Simulation summary

ωB97X-D3(BJ) run on gaseous SiMe(NMe2)3⁺, doublet, cation of: tris(dimethylamino)(methyl)silane finished: Si–C interatomic distance (central atom to ligand) = 1.843 Å, distance from the Si centre to the nearest ligand N atom = 1.685 Å, longest centre–ligand distance r_max(Si–N) = 1.759 Å, smallest ∠(C–Si–N) = 112 deg, θ_max(C–Si–N) = 118 deg, smallest ∠(N–Si–N) = 95 deg
B3LYP-D4/C-PCM run on first transition state in the aqueous cleavage of the Si-C bond of Si(OH)3-CH2SiH3 (a cluster model of SiC or SiCO) by HF, no further explicit waters, etchant at 1 mol/L, associative path; at this point: Si-F forms and H transfer finished: Si-C bond distance (bond to the leaving group) = 1.837 Å, imag. freq. (abs. value) = 316 cm⁻¹, interatomic distance r(Si-F) for the developing bond = 2.231 Å, bond angle between the attacking and departing groups = 86 deg
PBE0-D3(BJ) run on gaseous SiMe3(NC4H8), NC4H8: pyrrolidino finished: r(Si-C) between the central atom and the ligand = 1.870 Å, r(Si-N) between the central atom and the ligand = 1.731 Å, IAO partial charge of the central Si atom = 1.29 e, net atomic charge of the central silicon atom by Bader partitioning = 2.93 e
ωB97X-D3(BJ) run on gaseous Si(CF3)F2⁻, singlet, anion of: difluoro(trifluoromethyl)silicon finished: Si–C distance = 2.021 Å, Si–F interatomic distance (central atom to ligand) = 1.671 Å, ∠C–Si–F = 93 deg, F–Si–F valence angle = 98 deg
B3LYP-D4/C-PCM run on the first transition state in the aqueous oxidation of the Si-C bond of Si(OH)3-CH3 (a cluster model of a low-k organosilicate) by H2O2, 3 further explicit waters, etchant at 1 mol/L, multistep oxidation; at this point: Si-O forms and 2 H transfers finished: Si-C bond distance (bond to the leaving group) = 1.876 Å, imag. freq. (abs. value) = 637 cm⁻¹, interatomic distance r(Si-O) for the developing bond = 1.948 Å, bond angle between the attacking and departing groups = 85 deg
B3LYP-D4/C-PCM run on solute Si(CH₃)₂(OH)-CH₃ in liquid H2O, prior to attack on the bond marked by the dash finished: Si-C bond distance (bond to the leaving group) = 1.867 Å
ωB97X-D3(BJ) run on reactant complex of the gas-phase reaction Ru(tmm)(CO)2 + Si(CH3)(OSiH3)3 → Ru(Si(OSiH3)3)(CH3)(tmm)(CO)2, singlet; second reactant: a molecular model of a methyl; surface modeled: a low-k organosilicate; tmm: trimethylenemethane finished: Si–C separation for the bond that undergoes scission in the reaction = 1.84 Å, bond order (Mayer) of the Si–C bond broken on going from reactants to products = 1.22, ruthenium–silicon distance for the bond that the reaction forms = 4.15 Å, Mayer bond order of the Ru–Si bond formed in the reaction = 0.00, ruthenium–carbon distance for the bond that the reaction forms = 4.45 Å, Mayer bond order of the Ru–C bond formed in the reaction = 0.00
B3LYP-D4/C-PCM run on second intermediate in the aqueous cleavage of the Si-C bond of Si(OH)3-CH2SiH3 (a cluster model of SiC or SiCO) by acid hydrolysis with H3O⁺, 1 further explicit water, etchant at 1 mol/L, dissociative path; at this point: with the bond broken and nothing in its place finished: Si-C bond distance (bond to the leaving group) = 3.661 Å
ωB97X-D3(BJ) run on transition state of the gas-phase reaction CoCp(CO)2 + Si(CH3)(OSiH3)3 → Co(CH3)(CO)2 + Si(OSiH3)3(cyclo[CHCHCHCHCH]), triplet path; second reactant: a molecular model of a methyl; surface modeled: a low-k organosilicate finished: Si···C separation in the nascent bond = 1.99 Å, Mayer bond order of the incipient Si···C bond = 0.75
ωB97X-D3(BJ) run on transition state of the gas-phase reaction Ru(C2H5)Cp(CO)2 + SiH(NH2)3 → RuH(C2H5)(CO)2 + Si(NH2)3(cyclo[CHCHCHCHCH]), singlet path; second reactant: a molecular model of a hydride on nitride; surface modeled: silicon nitride (remark: another of the model's groups binds in the highest saddle, which may lie too low) finished: Si···C separation in the nascent bond = 2.27 Å, Mayer bond order of the incipient Si···C bond = 0.52
ωB97X-D3(BJ) run on transition state of the gas-phase ligand exchange AlH(CH3)2 + SiH3N(CH3)2 → AlH(N(CH3)2)(CH3) + SiH3CH3, singlet PES finished: Si···C separation in the nascent bond = 2.15 Å, Mayer bond order of the incipient Si···C bond = 0.67
B3LYP-D4/C-PCM run on second transition state in the aqueous cleavage of the Si-C bond of SiF3-CH2SiH3 (a cluster model of SiC or SiCO) by water, 3 further explicit waters, in pure water, associative path; at this point: H transfer finished: Si-C bond distance (bond to the leaving group) = 1.864 Å, imag. freq. (abs. value) = 236 cm⁻¹